Simulation summary

1. c-silicon, point defect Zr(i), charge +1, spin 3/2, about Td symmetry, nucleus: Si with 4 Si at 2.32 to 2.47 Å and 1 Zr at 2.53 Å, 2.53 Å from the atom with the most spin, mean of 4 alike: HSE (remark: the isotropic part lacks core polarization) smallest-magnitude principal value of the ²⁹Si hyperfine tensor -1.11 MHz, ²⁹Si principal hyperfine coupling constant (intermediate in magnitude) -1.11 MHz, largest-magnitude principal value of the ²⁹Si hyperfine tensor -3.64 MHz
2. beta-Si3N4 (space group P63/m), Pt on Si's site, charge -1, spin 1/2, about C1 symmetry, nucleus: Si with 4 N at 1.66 to 1.74 Å, 3.11 Å from the atom with the most spin: HSE (remark: the isotropic part lacks core polarization) smallest-magnitude principal value of the ²⁹Si hyperfine tensor -4.55 MHz, ²⁹Si principal hyperfine coupling constant (intermediate in magnitude) -5.04 MHz, largest-magnitude principal value of the ²⁹Si hyperfine tensor -7.52 MHz
3. 4H-silicon carbide (space group P63mc, no. 186), O(i)-O(i) pair, 4H polytype, charge +1, spin 1/2, about Cs symmetry, nucleus: Si with 4 C at 1.81 to 1.89 Å, 1.81 Å from the atom with the most spin, mean of 2 alike: HSE (remark: this charge is never the stable one; the isotropic part lacks core polarization) smallest-magnitude principal value of the ²⁹Si hyperfine tensor 24.1 MHz, ²⁹Si principal hyperfine coupling constant (intermediate in magnitude) 24.9 MHz, largest-magnitude principal value of the ²⁹Si hyperfine tensor 27.7 MHz
4. α-quartz SiO2 (space group P3221), B on Si's site, charge +1, spin 1, about C2 symmetry, nucleus: Si with 4 O at 1.59 to 1.69 Å, 1.69 Å from the atom with the most spin, mean of 2 alike: HSE (remark: a lower, rearranged state exists; HSE06, which gave the structure, may spread the hole too far; the isotropic part lacks core polarization) smallest-magnitude principal value of the ²⁹Si hyperfine tensor 10.0 MHz, ²⁹Si principal hyperfine coupling constant (intermediate in magnitude) 11.0 MHz, largest-magnitude principal value of the ²⁹Si hyperfine tensor 11.5 MHz
5. zircon-type hafnium silicate, H(i)-Vac(O) pair, charge 0, spin 1/2, about Cs symmetry, nucleus: Si with 4 O at 1.62 Å, 7.27 Å from the atom with the most spin: HSE (remark: this charge is never the stable one; the isotropic part lacks core polarization) smallest-magnitude principal value of the ²⁹Si hyperfine tensor -13.8 MHz, ²⁹Si principal hyperfine coupling constant (intermediate in magnitude) -13.8 MHz, largest-magnitude principal value of the ²⁹Si hyperfine tensor -16.1 MHz